Computed values

- monoclinic HfO2 in P21/c, interstitial H next to interstitial N, net spin 1 μB at charge +1 and 0 μB at charge 0, in a metastable form at charge 0: HSE06 (remark: one charge is never the lowest (negative U); the host also self-traps holes; such energies were too low in their lab check) vertical emission energy for radiative hole capture at charge state 0 0.73 eV, vertical optical ionization energy, hole to the valence band, initial charge state +1 3.64 eV